Relaxed structures from a DFT study of these cases:
- an O vacancy with added H near the interface of amorphous HfO2 on amorphous Al2O3
- an O vacancy near the interface of amorphous HfO2 on amorphous Al2O3

They can include metastable forms and reference structures, such as a clean host or a free molecule. Learned potentials proposed many of the starting structures, and made any amorphous part.

A periodic cell (Al52HHf40O157, charge +3), relaxed in r2SCAN:
250
Lattice="11 0 0 0 11 0 0 0 23.3476" pbc="T T T"
O 0.743 4.467 0.093
Hf 0.08 6.499 0.184
Hf 1.157 9.428 0.322
Hf 4.652 2.212 0.398
O 2.386 0.103 0.529
O 9.632 3.049 0.476
O 3.865 5.354 0.48
O 7.015 7.189 0.501
Hf 8.149 1.781 0.784
Hf 8.054 8.805 1.037
Hf 4.445 9.955 0.978
O 9.982 8.098 1.106
O 1.496 7.571 1.441
O 4.402 7.731 1.381
O 8.534 10.888 1.382
O 7.556 4.963 1.48
O 0.878 1.845 1.611
Hf 5.524 5.764 1.714
O 6.268 9.709 1.688
O 4.431 1.029 2.001
Hf 0.041 3.702 2.048
O 5.076 3.653 2.007
O 10.31 5.703 2.08
O 0.714 9.865 2.269
Hf 2.11 0.557 2.697
O 7.056 1.647 2.744
O 3.311 9.813 2.662
O 1.697 4.231 2.865
Hf 10.871 7.968 2.987
O 8.399 8.9 3.113
O 4.016 6.022 3.245
Hf 3.126 7.836 3.179
Hf 7.374 10.666 3.211
Hf 8.427 5.325 3.261
O 6.715 6.612 3.287
Hf 5.18 2.384 3.531
O 9.575 3.474 3.489
O 1.465 6.867 3.943
O 3.288 1.746 4.044
H 4.692 4.948 4.028
O 7.133 3.947 4.1
O 9.467 6.936 4.229
O 8.845 0.442 4.405
O 1.009 0.748 4.387
Hf 2.464 5.058 4.442
O 6.211 9.771 4.579
O 4.522 4.195 4.675
Hf 8.443 2.397 4.842
Hf 7.412 7.872 4.805
O 0.096 8.999 4.752
O 3.737 8.253 5.002
O 6.244 2.046 5.388
Hf 10.517 10.826 5.449
O 1.673 3.488 5.476
O 7.615 5.961 5.686
Hf 2.298 1.511 5.892
O 8.831 8.985 5.852
Hf 6.251 4.28 5.98
O 10.082 1.898 6.086
Hf 10.406 7.542 6.119
O 4.08 0.436 6.192
Hf 4.757 9.462 6.164
O 10.446 5.513 6.351
O 2.397 5.768 6.445
O 8.05 3.447 6.598
O 6.445 8.329 6.598
O 1.277 10.947 6.726
O 4.743 3.356 7.139
Hf 0.886 4.283 7.212
O 7.696 0.819 7.441
Hf 5.595 1.411 7.409
O 0.895 8.204 7.37
Hf 8.625 5.286 7.532
Hf 7.789 9.708 7.529
O 9.865 10.552 7.459
O 1.671 2.443 7.775
O 6.518 5.152 7.832
O 9.204 7.348 7.788
O 3.638 8.867 7.889
O 5.776 10.38 7.891
Hf 9.446 1.707 8.046
Hf 2.555 7.113 7.965
O 10.069 3.784 8.26
Hf 0.667 10.054 8.441
O 1.265 5.625 8.667
O 3.915 1.057 8.787
Hf 5.01 4.313 8.943
O 6.096 2.474 9.103
O 4.207 6.222 9.149
O 10.946 0.859 9.347
O 8.349 9.371 9.396
O 8.601 5.587 9.531
Hf 4.269 10.112 9.495
Hf 2.242 1.926 9.699
O 3.105 3.838 9.717
O 2.145 10.5 9.777
O 8.873 2.245 9.943
Hf 9.454 7.495 9.882
O 0.025 8.784 9.941
O 5.771 8.593 10.038
O 2.247 7.454 10.079
O 0.733 3.684 10.497
Hf 9.572 4.045 10.516
O 5.771 0.033 10.622
Hf 1.861 5.421 10.591
O 5.559 4.119 10.934
Hf 4.516 7.281 10.894
Hf 5.602 1.975 11
O 10.679 6.127 10.978
Hf 7.228 9.691 11.09
Hf 10.151 0.885 11.322
O 3.677 1.728 11.306
O 3.655 9.104 11.302
O 8.431 7.942 11.506
Hf 1.548 9.037 11.464
O 1.261 1.464 11.609
O 8.21 0.385 11.774
O 8.243 4.488 12.016
O 3.251 6.02 12.022
O 6.162 6.613 12.027
O 10.132 2.747 12.149
Al 6.524 4.88 12.139
O 10.938 10.17 12.13
Al 0.844 3.163 12.24
Al 2.728 1.255 12.764
O 6.465 2.159 12.791
Al 10.764 6.352 12.77
O 1.136 7.523 12.841
O 0.778 4.867 12.916
Al 7.518 7.406 12.996
O 6.892 9.155 13.024
O 2.112 10.475 13.204
Al 8.1 1.382 13.379
O 2.209 2.932 13.383
O 9.106 6.358 13.542
O 4.241 0.668 13.641
O 9.806 0.773 13.687
Al 2.785 6.634 13.659
O 6.613 4.673 13.892
Al 0.31 10.711 13.9
Al 8.396 4.581 14.001
O 3.56 8.225 13.993
Al 5.606 1.561 14.255
O 8.627 2.85 14.329
Al 3.583 10.037 14.26
O 4.379 5.897 14.488
O 7.016 0.506 14.568
Al 1.567 4.105 14.679
O 6.772 7.339 14.743
Al 6.845 9.742 14.702
O 0.861 1.224 14.885
Al 10.219 2.151 14.921
Al 4.916 7.567 15.031
Al 5.393 4.646 15.147
O 1.944 5.853 15.066
O 10.84 3.887 15.233
O 10.821 9.654 15.216
O 5.18 9.521 15.3
O 5.202 2.85 15.399
O 8.235 9.191 15.641
O 8.431 5.232 15.795
O 3.048 10.804 15.772
Al 8.216 7.32 15.906
O 2.39 3.201 15.998
Al 2.181 1.339 16.054
O 9.995 7.089 16.194
O 9.653 1.229 16.326
Al 10.249 5.207 16.422
Al 9.336 10.424 16.363
Al 0.068 8.461 16.498
O 4.324 7.362 16.691
Al 2.269 6.26 16.818
O 5.856 4.909 16.89
Al 4.35 10.303 16.99
Al 5.498 2.415 17.159
O 1.632 7.922 17.152
O 5.287 0.743 17.26
Al 7.644 4.667 17.326
O 7.24 2.857 17.366
O 0.722 5.505 17.36
O 7.374 7.159 17.494
Al 8.502 1.656 17.558
O 10.351 9.683 17.635
O 8.027 10.972 17.623
O 2.469 1.547 17.757
Al 2.529 3.39 17.785
Al 5.631 7.629 17.823
O 9.576 4.365 17.908
O 3.188 5.188 17.909
O 5.542 9.35 18.032
O 2.981 10.064 18.206
O 4.387 3.163 18.41
Al 4.898 4.982 18.445
Al 2.131 8.655 18.685
Al 6.906 10.22 18.71
O 1.163 3.546 18.95
Al 0.138 5.045 19.031
O 9.125 2.04 19.133
O 7.619 5.113 19.08
Al 2.672 0.495 19.247
O 5.343 6.579 19.185
Al 10.687 10.36 19.233
Al 8.03 6.944 19.265
O 0.846 0.615 19.543
O 9.753 6.847 19.488
O 7.652 8.81 19.521
Al 8.805 3.814 19.57
O 0.688 8.977 19.675
O 1.103 6.21 20.037
O 3.045 7.888 19.962
O 6.697 0.41 20.092
Al 0.981 2.287 20.169
O 2.737 1.976 20.295
O 5.354 4.403 20.253
Al 3.965 3.194 20.371
Al 0.014 7.549 20.442
O 9.435 10.759 20.387
Al 8.265 1.258 20.52
O 10.25 4.209 20.521
O 3.744 10.615 20.566
Al 2.687 6.283 20.797
O 7.845 3.023 20.885
Al 5.752 6.047 20.945
O 7.314 6.916 21.046
O 2.984 4.516 21.145
Al 3.973 8.872 21.137
Al 5.271 0.268 21.236
Al 7.24 8.669 21.219
O 5.045 2.217 21.431
O 5.659 9.345 21.525
Al 6.369 3.441 21.637
O 4.373 6.941 21.698
O 0.44 2.368 21.877
Al 9.525 10.594 22.131
O 0.123 8.067 22.168
O 8.463 0.983 22.308
Al 10.357 3.824 22.296
O 6.358 5.038 22.408
O 8.408 9.245 22.414
O 2.013 6.359 22.526
O 9.47 5.512 22.695
O 3.132 8.874 22.842
Al 2.526 4.511 22.912
O 0.082 10.906 22.854
O 5.099 0.342 23.017
Al 1.298 1.475 23.221
O 2.784 2.739 23.241
Al 7.788 5.732 23.174
O 6.589 2.668 23.327
Al 3.489 7.066 23.306

A periodic cell (Al52HHf40O157, charge +3), relaxed in r2SCAN:
250
Lattice="11 0 0 0 11 0 0 0 23.3476" pbc="T T T"
O 0.76 4.461 0.104
Hf 0.087 6.488 0.184
Hf 1.166 9.409 0.302
Hf 4.652 2.195 0.413
O 2.385 0.088 0.521
O 9.647 3.056 0.494
O 3.88 5.34 0.487
O 7.054 7.196 0.496
Hf 8.15 1.811 0.804
Hf 8.065 8.8 1.047
Hf 4.444 9.947 0.982
O 9.986 8.075 1.121
O 1.504 7.561 1.441
O 4.408 7.721 1.383
O 8.52 10.917 1.394
O 7.552 4.941 1.491
O 0.879 1.834 1.601
O 6.269 9.702 1.681
Hf 5.479 5.71 1.814
O 4.44 1.012 2.004
O 5.049 3.629 2.011
Hf 0.092 3.696 2.068
O 10.341 5.692 2.088
O 0.71 9.846 2.255
Hf 2.071 0.51 2.682
O 3.307 9.801 2.66
O 7.061 1.689 2.794
O 1.746 4.194 2.911
Hf 10.919 7.941 2.987
O 8.386 8.933 3.124
Hf 8.467 5.333 3.235
Hf 3.129 7.823 3.184
Hf 7.338 10.697 3.188
O 4.048 6.047 3.275
O 6.761 6.629 3.284
O 9.605 3.473 3.492
Hf 5.106 2.408 3.583
O 3.236 1.656 4.034
O 1.498 6.851 3.95
O 7.168 3.969 4.075
O 9.482 6.947 4.22
O 8.802 0.435 4.428
O 0.941 0.715 4.366
Hf 2.639 5.015 4.436
O 6.194 9.785 4.576
O 4.489 4.051 4.742
Hf 8.442 2.406 4.822
Hf 7.426 7.899 4.773
O 0.116 8.981 4.752
O 3.72 8.262 5.023
O 6.221 2.086 5.434
Hf 10.459 10.783 5.444
O 1.768 3.458 5.53
O 7.625 5.982 5.675
O 8.855 9 5.846
Hf 2.232 1.448 5.853
Hf 6.236 4.356 5.851
O 10.078 1.884 6.087
Hf 10.415 7.526 6.104
Hf 4.757 9.464 6.148
O 4.062 0.451 6.212
O 10.461 5.499 6.349
O 2.499 5.722 6.472
O 8.047 3.475 6.553
H 3.815 3.607 6.627
O 6.455 8.342 6.585
O 1.241 10.898 6.714
O 4.58 3.393 7.181
Hf 0.89 4.276 7.209
Hf 5.606 1.375 7.408
O 0.9 8.181 7.373
O 7.687 0.819 7.458
Hf 8.604 5.27 7.505
Hf 7.792 9.701 7.522
O 9.842 10.547 7.473
O 1.655 2.414 7.792
O 6.467 5.124 7.764
O 9.201 7.338 7.771
O 3.644 8.872 7.896
O 5.774 10.385 7.884
Hf 9.445 1.705 8.042
Hf 2.563 7.117 7.957
O 10.066 3.78 8.255
Hf 0.649 10.047 8.444
O 1.281 5.621 8.662
O 3.935 1.064 8.815
O 6.055 2.542 9.034
Hf 5.02 4.41 9.02
O 4.246 6.285 9.18
O 10.914 0.844 9.354
O 8.332 9.348 9.389
O 8.566 5.577 9.511
Hf 4.257 10.114 9.493
Hf 2.253 1.949 9.702
O 3.122 3.865 9.711
O 2.132 10.505 9.767
O 8.841 2.256 9.935
Hf 9.432 7.489 9.864
O 0.009 8.774 9.941
O 2.247 7.462 10.088
O 5.757 8.609 10.059
O 0.738 3.683 10.482
Hf 9.561 4.045 10.501
O 5.791 0.05 10.592
Hf 1.819 5.452 10.615
O 5.581 4.144 10.942
Hf 4.499 7.318 10.941
Hf 5.604 1.981 10.957
O 10.663 6.127 10.961
Hf 7.229 9.693 11.09
Hf 10.145 0.887 11.319
O 3.691 1.754 11.322
O 3.64 9.139 11.313
O 8.428 7.94 11.504
Hf 1.533 9.05 11.465
O 1.267 1.469 11.6
O 8.21 0.386 11.768
O 8.25 4.502 12.016
O 3.246 6.01 12.026
O 6.157 6.627 12.043
O 10.128 2.751 12.133
O 10.926 10.174 12.131
Al 0.839 3.168 12.229
Al 6.538 4.899 12.156
Al 2.724 1.263 12.767
O 6.45 2.159 12.761
Al 10.748 6.359 12.76
O 1.127 7.522 12.824
O 0.772 4.879 12.885
Al 7.522 7.419 13.004
O 6.893 9.165 13.024
O 2.1 10.477 13.202
Al 8.092 1.39 13.369
O 2.196 2.94 13.381
O 9.104 6.367 13.544
O 4.224 0.672 13.651
O 9.801 0.781 13.682
Al 2.789 6.624 13.666
O 6.619 4.679 13.899
Al 0.303 10.717 13.903
Al 8.403 4.589 14.01
O 3.561 8.221 13.975
Al 5.595 1.573 14.24
O 8.621 2.854 14.319
Al 3.573 10.037 14.259
O 4.38 5.903 14.489
O 7.007 0.519 14.554
Al 1.565 4.097 14.686
O 6.774 7.344 14.745
Al 6.841 9.757 14.703
O 0.856 1.227 14.883
Al 10.212 2.154 14.918
Al 4.918 7.575 15.03
O 1.939 5.847 15.063
O 10.832 3.895 15.219
Al 5.396 4.655 15.151
O 10.816 9.658 15.218
O 5.174 9.522 15.289
O 5.199 2.864 15.384
O 8.23 9.202 15.639
O 8.431 5.235 15.797
O 3.027 10.783 15.774
Al 8.214 7.332 15.913
O 2.383 3.191 16
Al 2.174 1.327 16.058
O 9.992 7.096 16.196
O 9.648 1.236 16.324
Al 10.243 5.212 16.425
Al 9.332 10.431 16.368
Al 0.065 8.468 16.504
O 4.327 7.377 16.688
Al 2.258 6.257 16.82
O 5.858 4.915 16.889
Al 4.346 10.298 16.988
Al 5.493 2.417 17.145
O 5.272 0.748 17.215
O 1.629 7.922 17.153
Al 7.644 4.665 17.33
O 7.235 2.858 17.359
O 0.715 5.505 17.36
O 7.376 7.17 17.498
Al 8.5 1.663 17.561
O 10.349 9.691 17.639
O 8.023 10.979 17.62
O 2.462 1.538 17.759
Al 2.529 3.382 17.787
Al 5.632 7.634 17.825
O 9.572 4.36 17.904
O 3.186 5.185 17.897
O 5.553 9.359 18.032
O 2.984 10.059 18.21
O 4.383 3.159 18.397
Al 4.894 4.981 18.443
Al 2.132 8.652 18.689
Al 6.922 10.216 18.72
O 1.16 3.546 18.947
Al 0.137 5.048 19.038
O 9.127 2.043 19.134
O 7.623 5.117 19.079
O 5.338 6.578 19.178
Al 10.685 10.361 19.242
Al 2.672 0.491 19.253
Al 8.042 6.948 19.265
O 0.847 0.612 19.549
O 9.769 6.831 19.479
O 7.685 8.821 19.522
Al 8.806 3.817 19.576
O 0.685 8.973 19.674
O 1.114 6.206 20.04
O 3.047 7.887 19.965
O 6.703 0.413 20.09
Al 0.98 2.288 20.169
O 5.35 4.4 20.24
O 2.736 1.977 20.29
Al 3.969 3.19 20.373
Al 0.021 7.542 20.443
O 9.437 10.771 20.396
Al 8.267 1.265 20.527
O 10.252 4.208 20.528
O 3.745 10.614 20.566
Al 2.699 6.28 20.804
O 7.842 3.023 20.88
Al 5.77 6.041 20.934
O 7.32 6.927 21.021
O 2.988 4.51 21.147
Al 3.982 8.868 21.134
Al 5.274 0.267 21.235
Al 7.257 8.672 21.222
O 5.05 2.21 21.425
O 5.669 9.344 21.505
Al 6.369 3.435 21.638
O 4.386 6.93 21.69
O 0.441 2.365 21.878
Al 9.522 10.614 22.143
O 0.132 8.056 22.168
O 8.471 1.008 22.32
Al 10.361 3.82 22.309
O 6.387 5.036 22.378
O 8.414 9.26 22.423
O 2.03 6.353 22.533
O 9.473 5.503 22.71
O 3.143 8.863 22.836
Al 2.54 4.502 22.915
O 0.089 10.897 22.851
O 5.099 0.329 23.014
Al 1.303 1.467 23.214
O 2.788 2.727 23.239
Al 7.784 5.717 23.202
O 6.582 2.669 23.331
Al 3.522 7.052 23.305

A periodic cell (Al52HHf40O157, charge +3), relaxed in r2SCAN:
250
Lattice="11 0 0 0 11 0 0 0 23.3476" pbc="T T T"
O 0.736 4.49 0.136
Hf 0.065 6.524 0.192
Hf 1.135 9.429 0.313
Hf 4.649 2.196 0.418
O 2.324 0.106 0.53
O 9.608 3.083 0.502
O 3.883 5.356 0.529
O 7.014 7.226 0.485
Hf 8.123 1.803 0.795
O 9.948 8.131 1.029
Hf 8.015 8.844 1.008
Hf 4.441 9.981 1.049
O 8.531 10.916 1.373
O 7.451 4.982 1.505
O 1.422 7.602 1.472
O 4.353 7.725 1.46
O 0.84 1.892 1.609
O 6.276 9.733 1.72
Hf 5.404 5.697 1.921
O 4.381 0.981 1.976
O 5.019 3.603 2.031
Hf 0.017 3.727 2.099
O 10.246 5.753 2.089
O 0.592 9.889 2.269
O 6.966 1.639 2.65
Hf 1.979 0.528 2.699
O 3.198 9.8 2.661
O 1.638 4.279 2.998
Hf 10.68 8.088 2.978
O 8.513 8.916 3.079
Hf 8.437 5.36 3.202
Hf 2.984 7.85 3.195
Hf 7.446 10.731 3.243
O 3.954 6.079 3.361
O 6.732 6.639 3.438
O 9.511 3.529 3.49
Hf 5.097 2.296 3.584
O 3.201 1.593 4.008
O 1.263 7.015 3.987
O 7.135 4.088 4.195
O 8.908 0.682 4.288
O 0.895 0.739 4.388
O 9.389 6.926 4.377
Hf 2.657 4.92 4.51
O 6.164 9.769 4.482
O 4.449 3.91 4.657
O 10.994 8.986 4.849
Hf 7.517 7.953 4.89
Hf 8.352 2.527 4.981
O 3.659 8.342 5.027
O 6.316 1.88 5.317
Hf 10.377 10.805 5.468
O 1.866 3.393 5.606
H 4.418 6.864 5.704
O 8.628 9.499 5.695
Hf 5.982 4.642 5.833
Hf 2.276 1.394 5.87
Hf 0.151 7.171 5.915
O 10.435 5.185 6.145
O 7.387 6.151 6.092
Hf 4.803 9.575 6.098
O 4.118 0.53 6.201
O 10.01 2.009 6.17
O 1.863 5.934 6.189
O 4.462 6.123 6.348
O 6.484 8.483 6.618
O 7.727 3.674 6.704
O 1.253 10.855 6.678
Hf 0.888 4.148 7.22
O 4.982 3.581 7.281
Hf 8.807 5.327 7.334
Hf 5.704 1.558 7.435
O 1.226 8.152 7.36
O 7.766 0.966 7.524
Hf 7.778 9.875 7.488
O 9.902 10.573 7.528
O 9.657 7.267 7.561
O 1.597 2.312 7.827
Hf 2.902 6.989 7.812
O 3.821 8.832 7.876
O 5.805 10.523 7.855
Hf 9.599 1.671 8.136
O 10.093 3.775 8.28
Hf 0.709 9.923 8.368
O 1.657 5.43 8.558
O 3.931 1.098 8.764
Hf 4.816 4.136 9.234
O 4.527 6.117 9.159
O 6.098 2.466 9.268
O 8.516 5.605 9.331
O 8.386 9.279 9.299
O 0.023 0.786 9.431
Hf 4.328 10.133 9.453
Hf 2.195 1.751 9.715
Hf 9.46 7.489 9.697
O 2.179 10.464 9.694
O 3.062 3.704 9.895
O 2.441 7.368 9.931
O 0.097 8.682 9.896
O 8.938 2.217 9.978
O 5.819 8.591 10.022
O 0.688 3.702 10.443
Hf 9.552 4.07 10.462
Hf 1.788 5.489 10.61
O 5.842 10.988 10.587
O 10.657 6.104 10.836
Hf 4.551 7.291 10.865
Hf 7.307 9.65 11.039
Hf 5.627 1.858 11.195
O 5.473 3.996 11.153
O 3.69 1.523 11.332
O 3.671 9.11 11.259
Hf 10.134 0.935 11.369
O 8.488 7.875 11.414
Hf 1.571 9.062 11.412
O 1.256 1.48 11.655
O 8.187 0.398 11.773
O 8.221 4.493 11.951
O 3.274 5.988 11.975
O 6.178 6.605 12.007
O 10.939 10.161 12.078
O 10.143 2.817 12.163
Al 0.86 3.211 12.19
Al 6.518 4.88 12.172
Al 10.738 6.373 12.655
O 1.133 7.505 12.679
Al 2.717 1.268 12.819
O 0.799 4.934 12.795
Al 7.575 7.377 12.928
O 6.4 2.035 12.996
O 6.989 9.124 12.967
O 2.104 10.431 13.146
O 2.226 2.995 13.346
Al 8.047 1.331 13.44
O 9.132 6.338 13.488
Al 2.83 6.569 13.623
O 9.819 0.771 13.651
O 4.161 0.675 13.784
O 6.686 4.734 13.903
Al 0.319 10.685 13.85
Al 8.446 4.563 13.982
O 3.529 8.184 13.955
Al 3.53 9.986 14.23
O 8.635 2.832 14.329
O 4.416 5.915 14.463
O 7.095 0.381 14.639
Al 5.564 1.381 14.602
Al 1.607 4.067 14.689
O 6.803 7.392 14.719
Al 6.892 9.619 14.677
O 0.911 1.211 14.802
Al 10.249 2.148 14.865
O 1.974 5.819 15.04
Al 4.918 7.583 15.003
Al 5.449 4.693 15.129
O 10.859 3.897 15.173
O 5.175 9.488 15.208
O 10.835 9.653 15.185
O 5.21 2.969 15.358
O 8.283 9.155 15.663
O 8.461 5.245 15.779
O 2.914 10.62 15.773
Al 8.253 7.309 15.904
Al 2.192 1.252 16.036
O 2.379 3.129 15.995
O 10.037 7.084 16.171
O 9.711 1.241 16.299
Al 9.347 10.437 16.332
Al 10.268 5.204 16.399
Al 0.091 8.474 16.483
O 5.2 0.835 16.582
O 4.376 7.42 16.682
Al 2.258 6.238 16.803
O 5.896 4.938 16.885
Al 4.354 10.277 16.879
Al 5.493 2.477 17.072
O 1.656 7.914 17.144
O 7.245 2.842 17.34
Al 7.671 4.658 17.313
O 0.729 5.49 17.35
Al 8.557 1.689 17.529
O 7.409 7.178 17.491
O 8.043 0.015 17.594
O 10.369 9.706 17.611
O 2.503 1.484 17.741
Al 2.55 3.337 17.771
Al 5.679 7.694 17.813
O 9.58 4.342 17.875
O 3.21 5.159 17.855
O 5.634 9.462 17.94
O 3.081 10.054 18.223
O 4.411 3.12 18.363
Al 4.913 5.003 18.42
Al 2.18 8.655 18.67
Al 7.022 10.2 18.724
O 1.171 3.533 18.926
Al 0.158 5.047 19.032
O 9.156 2.05 19.12
O 7.639 5.112 19.063
O 5.355 6.619 19.155
Al 10.698 10.362 19.222
Al 2.675 0.48 19.266
Al 8.069 6.927 19.253
O 9.8 6.816 19.457
O 7.722 8.8 19.509
O 0.855 0.614 19.55
Al 8.821 3.819 19.565
O 0.71 8.975 19.634
O 6.697 0.425 20.04
O 1.141 6.197 20.038
O 3.051 7.897 19.986
Al 0.976 2.296 20.173
O 5.318 4.425 20.196
O 2.736 1.994 20.27
Al 3.96 3.209 20.382
Al 0.051 7.545 20.418
O 9.432 10.77 20.364
Al 8.266 1.276 20.5
O 10.259 4.216 20.525
O 3.724 10.632 20.594
O 7.829 3.023 20.839
Al 2.706 6.291 20.839
Al 5.767 6.053 20.912
O 7.328 6.923 21
Al 5.277 0.268 21.23
O 2.988 4.518 21.184
Al 7.254 8.659 21.203
Al 3.971 8.887 21.161
O 5.05 2.215 21.404
O 5.675 9.354 21.444
Al 6.371 3.433 21.626
O 4.394 6.936 21.706
O 0.436 2.39 21.884
O 0.152 8.062 22.137
Al 9.506 10.623 22.118
O 8.451 1.014 22.289
Al 10.344 3.847 22.324
O 6.386 5.038 22.328
O 8.392 9.277 22.389
O 2.04 6.37 22.57
O 9.438 5.517 22.725
O 0.062 10.908 22.838
O 3.158 8.879 22.867
O 5.089 0.317 23.01
Al 2.528 4.52 22.951
Al 1.281 1.495 23.23
Al 7.735 5.736 23.208
O 2.782 2.744 23.258
O 6.571 2.684 23.307
Al 3.545 7.073 23.328
